CdEuSn in P63mc by r2SCAN+U -> TCW -0.034 K
CuPdPt6 in Fm-3m by DFT-r2SCAN -> electric field gradient (EFG) Vzz at platinum nuclei -1.20 ×10²¹ V/m², EFG asymmetry parameter η at the Pt site 0.45